At the r²SCAN level, Ga₃In₂P₃As₂ [R3m] (+0.5% biaxial strain parallel to (112̄0)) (remark: without LO-TO splitting) shows an ω_max(Γ) of 365 cm^-1. At the GGA-PBEsol level, MoHf₃N₄ [Pmm2] shows an elastic Debye temperature θD of 529.0 K. At the r²SCAN level, Ru₂TbB₂ [I4/mmm] ([110] axis strained uniaxially by -0.5%) (remark: without LO-TO splitting) shows an ω_max(Γ) of 582 cm^-1. At the GGA-PBEsol level, Y₂MgSiN₄ [I4̄2m] shows a volume per atom of 14.2 A^3/atom.